Simulation summary

We ran r²SCAN+rVV10 on barium lanthanum oxide (Ba4LaO5) (#79) and found that its magnetic moment per atom is 0.0 μB per atom.